Computed values

Mg9Sc2O9N2 in I4/mmm | r2SCAN | E_compound − E_competing phases 40 meV/atom
WB2Se2S2 in P3m1, no. 156 | rev-vdW-DF2 | E_compound − E_competing phases 47 meV/atom